r2SCAN predicts that orthorhombic Sr2MgPd2Al [Ibam] has an average atomic basin volume of strontium from Bader analysis of 22.8 Å^3, an average atomic basin volume of magnesium from Bader analysis of 7.6 Å^3, an average atomic basin volume of palladium from Bader analysis of 42.7 Å^3 and an average atomic basin volume of aluminum from Bader analysis of 11.5 Å^3. r2SCAN+rVV10 predicts that hexagonal LaMg3Bi3 [P6_3/m] has a formation enthalpy of -0.49 eV per atom.